First-principles data

With PBE0, we obtain for K2Pt (Fm-3m, no. 225) a theoretical smallest direct gap of 2.861 eV.
With r²SCAN+SOC, we obtain for Al3Ga2N3P2 (R3m, no. 160) a theoretical band gap of 0.00 eV.
Calculations on ordered In0.5Ga0.5P0.25As0.75 (R3m, no. 160) (+1% biaxial strain parallel to (10-10)) with PBEsol yield an energy relative to the unstrained cell of 1.827 meV/atom and a mean in-plane stress, positive in tension of 1.183 GPa.
Calculations on LaAlSi (I41md) with HSE03 yield a volume of 22.7 Å³/atom.